{"formula": "Cd4Te3Se", "sg": "Pmm2", "xc": "r2SCAN meta-GGA", "donor level depth EC − ED (hydrogenic model) [meV]": 11.2, "aB* of a hydrogen-like donor [Å]": 59.9, "static relative permittivity εr screening a point charge": 10.7}